Sc2Ni5Cu5 (Pmmm), neutral Sc interstitial, 24-atom cell, from the pure elements by PBEsol → formation energy E_f 0.57 eV
monoclinic AlGa₂N₂As (Pm), neutral Al-on-Ga antisite (site 3 of 4), 24-atom supercell, referenced to the pure elements by PBEsol → formation energy E_f -0.99 eV
Cu2MnSiS4 (I-42m), neutral Mn vacancy, 32-atom cell, from the pure elements by PBEsol → formation energy E_f 1.29 eV
MoWSe₂Te₂, neutral W-on-Mo antisite in a sheet, 36-atom supercell, referenced to the pure elements by r²SCAN+SOC (remark: doubtful: it includes the strain energy of another functional's geometry) → formation energy E_f 0.64 eV
rhombohedral ZnCu₂AgSc₄ (R-3m), neutral Zn monovacancy, 32-atom supercell, referenced to the pure elements by r2SCAN → formation energy E_f 1.50 eV
monoclinic Co₄MoTa (C2/m), neutral Co-on-Mo antisite, 36-atom supercell, referenced to the pure elements by PBEsol (remark: doubtful: it relaxed to a cell whose proportions differ from the given one's by over 8%) → formation energy E_f 0.49 eV
tetragonal In₂Pd₉La (P4/mmm), neutral La-on-In antisite, 24-atom supercell, referenced to the pure elements by HSE06 (remark: doubtful: it includes the strain energy of another functional's geometry) → formation energy E_f -1.82 eV
cubic Cu₃AsS₄ (P-43m), neutral K at an interstitial site, 32-atom supercell, referenced to the pure elements by HSE06 (remark: doubtful: it includes the strain energy of another functional's geometry) → formation energy E_f 1.66 eV
trigonal NiZr₃Hf₃Sb₂ (P31m), neutral Zr monovacancy, 27-atom supercell, referenced to the pure elements by r2SCAN → formation energy E_f 3.12 eV
hexagonal AuTa₄C₂P (P-6m2), neutral Au monovacancy, 32-atom supercell, referenced to the pure elements by PET-OMAD-S (machine-learned potential) → formation energy E_f 2.20 eV
TaRuCo2 (I4/mmm), neutral Ta vacancy, 32-atom cell, from the pure elements by vdW-DF-cx (remark: doubtful: it includes the strain energy of another functional's geometry) → formation energy E_f 4.49 eV
monoclinic W₅Ti₃ (C2/m), neutral W monovacancy (next to 2 Ti and 6 W), 24-atom host supercell, W-rich regime by PET-MAD-S 1.6 (machine-learned potential) → formation energy E_f 3.66 eV
monoclinic SnGe₃Te₄ (Pm), neutral Sn-on-Te antisite (site 4 of 4), 32-atom supercell, referenced to the pure elements by PET-OMat-S (machine-learned potential) (remark: doubtful: it includes the strain energy of another functional's geometry) → formation energy E_f 1.10 eV
tetragonal In₅CoYb (P4/mmm), neutral In monovacancy (12-fold site), 28-atom supercell, referenced to the pure elements by TM (remark: doubtful: it includes the strain energy of another functional's geometry) → formation energy E_f 1.69 eV
orthorhombic Zn₈S₄Se₃Te (Pmm2), neutral S-on-Se antisite (site 2 of 2), 32-atom supercell, referenced to the pure elements by SevenNet-0 (machine-learned potential) → formation energy E_f -0.16 eV
HfZr2TaN4 (P3m1), neutral N vacancy (next to 3 Hf and 3 Zr), 32-atom cell, from the pure elements by r²SCAN+SOC (remark: doubtful: it includes the strain energy of another functional's geometry) → formation energy E_f 3.61 eV
G-phase Al₁₆Ni₇Ti₆, neutral Ni-on-Ti antisite, 29-atom supercell, referenced to the pure elements by PET-OMat-S (machine-learned potential) → formation energy E_f 0.70 eV
hexagonal In₂Pd₄CaSr (P-6m2), neutral Pd monovacancy (11-fold site), 32-atom supercell, referenced to the pure elements by r²SCAN+SOC (remark: doubtful: it includes the strain energy of another functional's geometry) → formation energy E_f 1.14 eV
rhombohedral AlRh₃La₂ (R-3m), neutral Rh-on-La antisite, 24-atom supercell, referenced to the pure elements by LAK (remark: doubtful: it includes the strain energy of another functional's geometry) → formation energy E_f 1.16 eV
tetragonal ZnLa₄Mg (P4/mmm), neutral Mg monovacancy, 24-atom supercell, referenced to the pure elements by HSE06 (remark: doubtful: it includes the strain energy of another functional's geometry) → formation energy E_f 1.13 eV
hexagonal Au₄Mg₆Sr (P-6m2), neutral Mg-on-Au antisite (9-fold site), 33-atom supercell, referenced to the pure elements by rev-vdW-DF2 (remark: doubtful: it includes the strain energy of another functional's geometry) → formation energy E_f 2.63 eV
LiTaCoAl (F-43m), neutral Li-on-Ta antisite, 32-atom cell, from the pure elements by rev-vdW-DF2 (remark: doubtful) → formation energy E_f 1.70 eV
tetragonal GaPt₃Sr₂Si₄ (P-4m2), neutral Si monovacancy (site 3 of 3), 30-atom supercell, referenced to the pure elements by TM (remark: doubtful: it includes the strain energy of another functional's geometry) → formation energy E_f 1.85 eV
cubic CuH₃NCl (I2₁3), neutral N-on-Cl antisite, 48-atom supercell, referenced to the pure elements by HSE06 (remark: doubtful: it includes the strain energy of another functional's geometry) → formation energy E_f 5.47 eV
tetragonal Sn₂Y₂La₂O (I4/mmm), neutral Y monovacancy, 35-atom supercell, referenced to the pure elements by HSE06 (remark: doubtful: it includes the strain energy of another functional's geometry) → formation energy E_f 0.76 eV
trigonal AlIn₃AsSb₃ (P3m1), neutral In-on-Sb antisite (site 3 of 3), 32-atom supercell, referenced to the pure elements by PBEsol → formation energy E_f 1.28 eV
BaLa2Pt (R-3m), neutral La vacancy, 28-atom cell, from the pure elements by r2SCAN → formation energy E_f 1.95 eV
rhombohedral CoMgLi₂F₆ (R3), neutral F monovacancy (site 1 of 2), 40-atom supercell, referenced to the pure elements by PBEsol → formation energy E_f 5.11 eV
ZrTa2 (Fd-3m), neutral Zr vacancy, 24-atom cell, Ta-rich by PBEsol → formation energy E_f 4.71 eV
triclinic InScN₂ (P1), neutral native Sc interstitial, 24-atom supercell, referenced to the pure elements by optB88-vdW (remark: doubtful: it includes the strain energy of another functional's geometry) → formation energy E_f 1.64 eV
rhombohedral Mo₂S₃Se (R3m), neutral Se monovacancy (site 1 of 2), 36-atom supercell, referenced to the pure elements by HSE06+D3(BJ) (remark: doubtful: it includes the strain energy of another functional's geometry) → formation energy E_f 3.35 eV
cubic AuNiNb₆ (Pm-3), neutral Au monovacancy, 32-atom supercell, referenced to the pure elements by SevenNet-0 (machine-learned potential) → formation energy E_f 2.64 eV